Nb6NiAu [Pm-3], Co substituting for Ni, 1 in 4 / HSE06 / substitution energy E_sub 0.6 eV
Zr2Se [P63/mmc], S substituting for Se, 1 in 8 / PBEsol / substitution energy E_sub -0.6 eV
AlGa2AsSb2 [Pm], In_{Ga} (site 1 of 4), on 1 of 8 sublattice sites / r²SCAN / substitution energy E_sub 0.3 eV
SnCdAsSb [Cc], Mg_{Cd}, on 1 of 8 sublattice sites / SevenNet-0 (machine-learned potential) / substitution energy E_sub -0.6 eV
cubic potassium tantalate, Al_{Ta}, on 1 of 8 sublattice sites / LDA (remark: doubtful: it includes the strain energy of another functional's geometry) / substitution energy E_sub 5.3 eV
Cu4In3Sn [Pmm2], Ga substituting for In (site 2 of 3), 1 in 12 / HSE06 (remark: doubtful: it includes the strain energy of another functional's geometry) / substitution energy E_sub 0.0 eV
MgCrFe2B4 [Pmmm], C substituting for B (3-fold site), 1 in 16 / PBEsol / substitution energy E_sub 2.0 eV
magnesium orthogermanate (Mg2GeO4) [I4_1/amd], Ni_{Mg}, on 1 of 8 sublattice sites / BLYP (remark: doubtful: it includes the strain energy of another functional's geometry) / substitution energy E_sub 4.3 eV
CuAg12Au3 [P4/mmm], Hg_{Au} (site 1 of 2), on 1 of 6 sublattice sites / PBEsol / substitution energy E_sub 0.1 eV
Co2WSi2 [I4/mmm], Nb substituting for W, 1 in 5 / PBEsol / substitution energy E_sub -2.1 eV
pyrochlore V2Y2O7, Pd_{V}, on 1 of 8 sublattice sites / optB88-vdW (remark: doubtful: it includes the strain energy of another functional's geometry) / substitution energy E_sub 5.6 eV
iron trigallide (FeGa3) [P4_2/mnm], Hg_{Ga} (3-fold site), on 1 of 24 sublattice sites / PBEsol / substitution energy E_sub 1.2 eV
Cr2Mo [Fd-3m], vanadium replacing chromium, on 1 of 16 sublattice sites / r²SCAN / substitution energy E_sub -0.4 eV
L12 Ir3Ta [Pm-3m], Nb_{Ta}, on 1 of 8 sublattice sites / PET-OMat-S (machine-learned potential) / substitution energy E_sub 0.4 eV
RhY4 [I-42d], Co_{Rh}, on 1 of 6 sublattice sites / HSE06 (remark: doubtful) / substitution energy E_sub 2.3 eV
MoZr2HfC4 [R3m], Mn_{Mo}, on 1 of 4 sublattice sites / PET-OMat-S (machine-learned potential) / substitution energy E_sub 1.1 eV
tetragonal yttrium dicarbide [I4/mmm], Lu_{Y}, on 1 of 8 sublattice sites / r²SCAN / substitution energy E_sub 0.2 eV
Au2Pd5Fe [I4/mmm], Mn_{Fe}, on 1 of 4 sublattice sites / r²SCAN / substitution energy E_sub -1.3 eV
In3AlN2As2 [Cm], Sn substituting for In (next to 1 N), 1 in 12 / HSE06 / substitution energy E_sub 0.2 eV
Hf5Si3 [P6_3/mcm], Bi_{Si}, on 1 of 12 sublattice sites / HSE06 / substitution energy E_sub 2.1 eV
zinc tungstate (ZnWO4) [P2/c], Si_{Zn}, on 1 of 4 sublattice sites / r²SCAN+rVV10 / substitution energy E_sub 0.3 eV
Co3La3Sb [P6_3/m], Bi_{Sb}, on 1 of 4 sublattice sites / PET-OMat-S (machine-learned potential) / substitution energy E_sub 0.4 eV
InPtV6 [Pm-3], Au_{Pt}, on 1 of 4 sublattice sites / HSE06 / substitution energy E_sub 1.8 eV
SrZnF5 [C2/c], La substituting for Sr, 1 in 4 / OFR2 (remark: doubtful: it includes the strain energy of another functional's geometry) / substitution energy E_sub -5.0 eV
Cd2ZnO3 [Imm2], Sb substituting for Cd, 1 in 10 / BEEF-vdW / substitution energy E_sub 0.4 eV
MnSr2Te2F2 [P-4m2], Bi_{Mn}, on 1 of 4 sublattice sites / r²SCAN+rVV10 (remark: doubtful: it includes the strain energy of another functional's geometry) / substitution energy E_sub 2.7 eV
Ti2Ni [Fd-3m], V substituting for Ti (6-fold site), 1 in 16 / r²SCAN+rVV10 / substitution energy E_sub 0.4 eV
RuO2 [P42/mnm], H substituting for O, 1 in 16 / PBEsol / substitution energy E_sub 2.5 eV
ZnGaNO [Pca21], Se substituting for N, 1 in 8 / r²SCAN+rVV10 (remark: doubtful) / substitution energy E_sub 2.3 eV
Fe5B2Si [I4/mcm], Cd substituting for Si, 1 in 4 / MACE-MPA-0 (machine-learned potential) / substitution energy E_sub 3.8 eV
Ga7InTe4S4 [P3m1], Br_{Te} (site 2 of 4), on 1 of 12 sublattice sites / PET-OMAD-S+D3(BJ) (machine-learned potential) / substitution energy E_sub -0.3 eV
MgAl2O4 [Cmcm], Co substituting for Mg, 1 in 6 / r²SCAN / substitution energy E_sub 4.0 eV